Computed values

low-density amorphous InGaZnO<sub>4</sub> (4.75 g/cm³), O atom (of a hydroxyl; neighbours Ga at 1.93 Å (which has 4 O), In at 2.13 Å (5 O); H at 1.000 Å; 1.0 Å from the defect) at interstitial H (charge -1; as a hydroxyl; nearest metals Ga at 2.4 Å, In at 2.5 Å, Zn at 2.7 Å, In at 2.9 Å and In at 3.0 Å) by LAK on r²SCAN geometries (remark: such values missed their lab check; a learned potential made the glass; metals trap two of the electrons, and in HSE06 such forms are almost never as stable as charge +1) -> quadrupole coupling C_Q of ¹⁷O -4.38 MHz, field-gradient asymmetry η 0.54